Calculated properties

α-cristobalite SiO2(101) surface with 4.9 single silanol groups per nm², Si atom (in C2H7O3Si; bonded to 3 O, and to O of the surface) of the adsorbed product of the step O-Si(nPr)(OMe)2* + H2O → O-Si(OH)(OMe)2* + C3H8 (earlier: Si(nPr)(OMe)3 binds at O-H and loses OMe as MeOH), surface coverage 0.61 nm⁻² / r2SCAN+rVV10 (remark: the product may have lower forms) / shortest bond length Si-O: 1.61 Å / longest bond length Si-O: 1.64 Å / bond length Si-O (to the surface): 1.62 Å / height above the adsorbate-free surface's top heavy atom: 1.1 Å